According to PET-MAD-S 1.6 (machine-learned potential), Ti₂SiGe in Pmmm has an energy of formation of -0.5 eV per atom.

At the PBEsol level, AlPb₂PS₆ in Fm3̄m shows an energy of formation of -0.2 eV per atom.

At the PBE level, Ta₂O₅ in Cmmm (remark: doubtful: it includes the strain energy of another functional's geometry) shows an energy of formation of -2.8 eV per atom. In the lab, Ta2O5 (phase not stated) shows a formation enthalpy of -2027 kJ/mol.

At the MS2 level, Na₃ScF₂I₄ in I4/mmm (remark: doubtful: it includes the strain energy of another functional's geometry) shows an energy of formation of -1.9 eV per atom.